Computed values

We ran GGA-PBEsol on Cd2AsBr (space group P3m1) and found that its cell parameter a is 4.440 Å and its c is 7.138 Å.
In experiments on Rb (Im-3m), a = 5.63 Å (bcc). We ran GGA-PBE on bcc Rb and found that its cell parameter a is 5.664 Å.